{"formula": "ZnCrAs₂O₇", "sg": "#14", "xc": "HSE06", "sizes of the largest moments within atomic spheres (Cr) [μB]": 3.10}
{"formula": "Zn4MnO5", "sg": "Cm", "xc": "HSE06", "sizes of the largest moments within atomic spheres (Mn) [μB]": 4.02}
{"formula": "Ba₄Ir₆O₁₉", "sg": "#197", "xc": "HSE06", "sizes of the largest moments within atomic spheres (Ir) [μB]": 0.77, "sizes of the largest moments within atomic spheres (O) [μB]": 0.23}
{"formula": "ScTe", "sg": "#187", "xc": "HSE06", "sizes of the largest moments within atomic spheres (Sc) [μB]": 0.48}
{"formula": "C₈H₆Br₂Cl₂CuN₄", "sg": "#14", "xc": "HSE06", "sizes of the largest moments within atomic spheres (Cu) [μB]": 0.65}
{"formula": "U3O8", "sg": "Ama2", "xc": "HSE06", "sizes of the largest moments within atomic spheres (U) [μB]": 0.87}
{"formula": "RaCo₂(AsO₄)₂", "sg": "#148", "xc": "HSE06", "sizes of the largest moments within atomic spheres (Co) [μB]": 2.64}
{"formula": "Ti3TeI4Br3", "sg": "P3m1", "xc": "HSE06", "sizes of the largest moments within atomic spheres (Ti) [μB]": 0.88}